{"compound": "barium titanium phosphide (BaTiP₂)", "space_group": "Pnma", "method": "PET-MAD, harmonic, on a structure that the potential relaxed and DFT didn't", "wavenumber of the lowest-lying q = 0 optical phonon computed with an ML potential (negative for an unstable mode) [1/cm]": 53, "highest Γ-point phonon frequency without LO-TO splitting (machine-learning potential) [1/cm]": 432, "MLIP-predicted frequency of the softest cell-doubling mode (negative for an unstable mode) [1/cm]": 36, "wavenumber of the largest imaginary mode from a machine-learned force field (written as negative, 0 if absent) [1/cm]": 0, "highest phonon wavenumber calculated with a machine-learning force field [1/cm]": 432, "mean phonon frequency ⟨ω⟩ (MLIP) [1/cm]": 195}
{"compound": "SiO₂", "space_group": "I4̄m2", "method": "PBE0", "magnetic moment [μB per atom]": 0.00}